Computed values

| Crystal | Symmetry | Case | Theory | Remark | Result |
|---|---|---|---|---|---|
| orthorhombic NbSn(001) | Cmcm | thickness t = 17.7 Å | MS-PBEl | - | density of states within about 0.2 eV of the Fermi level 0.540 states/eV per atom |
| hexagonal ZrPt3(0001) | - | thickness t = 6.9 Å | r2SCAN+D3(BJ)+SOC | - | density of states within about 0.2 eV of the Fermi level 0.643 states/eV per atom |
| tetragonal RhCo | P4/mmm | - | BEEF-vdW | - | density of states within about 0.2 eV of the Fermi level 1.531 states/eV per atom; mean Fermi velocity 3.170 10⁵ m/s; spin polarisation near the Fermi level -29.67 %; shear modulus (Hill average) 89.81 GPa; Young's modulus (Hill average) 232.0 GPa; elastic constant C11 326.4 GPa |
| Ni2Cu7 | P-31m | - | r2SCAN | - | density of states within about 0.2 eV of the Fermi level 0.507 states/eV per atom |
| FePtCu2 | P4mm | (110) surface, 5.7 Å film | PBEsol | - | density of states within about 0.2 eV of the Fermi level 0.683 states/eV per atom; spin polarisation near the Fermi level -40.76 %; largest spin moment on one atom 3.040 μB |
| hexagonal CoAl6Ge2(10-10) | P-62m | thickness t = 17.2 Å | r2SCAN | - | density of states within about 0.2 eV of the Fermi level 0.264 states/eV per atom |
| La4Te3S | R-3m | (11-20) surface, 4.4 Å film | PBEsol | doubtful | density of states within about 0.2 eV of the Fermi level 1.073 states/eV per atom |
| Mg4ZnGa | - | (110) slab, t ≈ 12 Å, outermost Ga atoms replaced with Si | WC | doubtful | density of states within about 0.2 eV of the Fermi level 0.352 states/eV per atom |
| rhombohedral Pd5Sn | R32 | - | r2SCAN | - | density of states within about 0.2 eV of the Fermi level 0.575 states/eV per atom |
| tetragonal Ta2WAl(110) | P4/mmm | thickness t = 4.7 Å | HSE06 | - | density of states within about 0.2 eV of the Fermi level 0.644 states/eV per atom |
| monoclinic La3Rh4Ga2(010) | C2/m | thickness t = 4.2 Å | r2SCAN | - | density of states within about 0.2 eV of the Fermi level 0.687 states/eV per atom |
| CaZnPb | - | (10-10) slab, thickness ≈ 12 Å | mBEEF | - | density of states within about 0.2 eV of the Fermi level 0.423 states/eV per atom |
| rhombohedral Sc4Co2Au(0001) | R-3m | thickness t = 7.1 Å | LDA | - | density of states within about 0.2 eV of the Fermi level 0.912 states/eV per atom |
| AgIn3 | P-6m2 | (11-20) surface, 9.7 Å film | SCAN+rVV10 | doubtful | density of states within about 0.2 eV of the Fermi level 0.297 states/eV per atom |
| monoclinic TiV5(110) | C2/m | thickness t = 7.3 Å | r2SCAN+rVV10 | - | density of states within about 0.2 eV of the Fermi level 1.145 states/eV per atom |
| orthorhombic Cu2GeS2Se(010) | Imm2 | thickness t = 16.8 Å | PBEsol | - | density of states within about 0.2 eV of the Fermi level 0.051 states/eV per atom |
| hexagonal Zr3CoAl3Sn2(10-10) | P-62m | thickness t = 18.1 Å | r2SCAN+rVV10 | - | density of states within about 0.2 eV of the Fermi level 0.389 states/eV per atom; spin polarisation near the Fermi level 6.84 %; largest spin moment on one atom 1.078 μB |
| cubic Sc2CoGa(110) | Fm-3m | thickness t = 4.5 Å | PBEsol | not the ground state | density of states within about 0.2 eV of the Fermi level 0.927 states/eV per atom; largest spin moment on one atom 0.000 μB |
| WCoPt | Imm2 | - | LDA | - | density of states within about 0.2 eV of the Fermi level 0.797 states/eV per atom; mean Fermi velocity 3.937 10⁵ m/s |
| hexagonal TiFeP | P-62m | - | PBEsol | - | density of states within about 0.2 eV of the Fermi level 0.762 states/eV per atom |
| orthorhombic LaFeAl4(001) | Pmma | thickness t = 6.9 Å | PBEsol | - | density of states within about 0.2 eV of the Fermi level 0.804 states/eV per atom; spin polarisation near the Fermi level -11.76 %; largest spin moment on one atom 1.123 μB |
| RhPt2Pd8 | C2/m | (001) surface, 17.7 Å film | r2SCAN | - | density of states within about 0.2 eV of the Fermi level 1.874 states/eV per atom |
| Ti2VSn | - | (110) film, about 12 Å thick (on the ordered crystal's own axes), with Si for the outermost Sn | PBEsol | - | density of states within about 0.2 eV of the Fermi level 1.021 states/eV per atom; spin polarisation near the Fermi level -17.62 %; largest spin moment on one atom 1.216 μB |
| tetragonal Pd4CuAl3 | P4/mmm | - | r2SCAN+SOC | doubtful | density of states within about 0.2 eV of the Fermi level 0.294 states/eV per atom |
| tetragonal Cu8Al(110) | I4/mmm | thickness t = 10.8 Å | HSE06 | doubtful | density of states within about 0.2 eV of the Fermi level 0.301 states/eV per atom |
| tetragonal Ag7Cu3 | P4/mmm | - | LDA | - | density of states within about 0.2 eV of the Fermi level 0.292 states/eV per atom |
| Al | P4132 | (001) surface, 10.4 Å film | mBEEF | - | density of states within about 0.2 eV of the Fermi level 0.408 states/eV per atom |
| Ta2WTiC4 | I-4m2 | (100) surface, 8.8 Å film | PBEsol | doubtful | density of states within about 0.2 eV of the Fermi level 0.406 states/eV per atom |
| hexagonal Co3PtNi3(0001) | P63/m | thickness t = 4.1 Å | r2SCAN | - | density of states within about 0.2 eV of the Fermi level 1.002 states/eV per atom; spin polarisation near the Fermi level -73.69 %; largest spin moment on one atom 2.133 μB |
| cubic MgYScAl | F-43m | - | OFR2 | - | density of states within about 0.2 eV of the Fermi level 0.632 states/eV per atom; mean Fermi velocity 3.364 10⁵ m/s |
| tetragonal W3Mo(100) | I4/mmm | thickness t = 6.7 Å | HSE12s | doubtful | density of states within about 0.2 eV of the Fermi level 0.583 states/eV per atom |
| tetragonal NiAl2(100) | I4/mmm | thickness t = 6.0 Å | PBEsol | doubtful | density of states within about 0.2 eV of the Fermi level 0.617 states/eV per atom |